According to r2SCAN, a (11-20) slab of barium hexafluorotitanate (BaTiF6) (approximately 7 Å thick) has a theoretical band-gap energy of 5.32 eV.
According to r2SCAN, ThCd2 (11-20) (#191) (film thickness 10.0 Å) has a theoretical band-gap energy of 0.00 eV.